{"formula": "RhSnS", "sg": "P21/c", "xc": "MACE-MPA-0 (machine-learned potential)", "V/N [Å^3/atom]": 19.1}
{"formula": "cubic antiperovskite Sr3SnO", "xc": "PBEsol0", "remark": "doubtful: the k-mesh, or the interpolation on it, may be too coarse", "calculated bandgap [eV]": 0.75}
{"formula": "Mo2BC2", "sg": "Imm2, #44", "xc": "r²SCAN", "V/N [Å^3/atom]": 9.3}
{"formula": "Pt2Cu3Au3", "sg": "P2/m", "case": "1 + 1 superlattice", "xc": "WC", "electronic DOS in a window of about ±0.4 eV centered on the Fermi energy [states/eV per atom]": 0.369}
{"formula": "ScAgCdP2", "sg": "P3m1, #156", "xc": "r²SCAN", "orientationally averaged effective hole mass (harmonic average) [mₑ]": 0.199}
{"formula": "ordered YCd0.5Zn0.5", "sg": "Pmma, #51", "xc": "MACE-MPA-0 (machine-learned potential)", "VRH shear modulus G [GPa]": 26.38, "E_VRH [GPa]": 68.04, "highest phonon frequency at q = 0 for the cell used in the calculation [1/cm]": 140.1, "isotropic Poisson ratio (VRH)": 0.289, "longitudinal wave velocity of the polycrystalline aggregate [km/s]": 3.857, "shear sound speed (polycrystalline) [km/s]": 2.100}
{"formula": "CaRu2Ni3", "sg": "P6/mmm", "xc": "SevenNet-0 (machine-learned potential)", "single-crystal elastic constant C44 [GPa]": 52.80, "highest phonon frequency at q = 0 for the cell used in the calculation [1/cm]": 322.9, "isotropic Poisson ratio (VRH)": 0.347, "longitudinal wave velocity of the polycrystalline aggregate [km/s]": 4.955, "shear sound speed (polycrystalline) [km/s]": 2.400, "θ_D from the mean sound velocity [K]": 326.5}
{"formula": "Ca2Pd2Ga", "sg": "Fdd2, #43", "xc": "HSE", "electronic DOS in a window of about ±0.4 eV centered on the Fermi energy [states/eV per atom]": 0.374}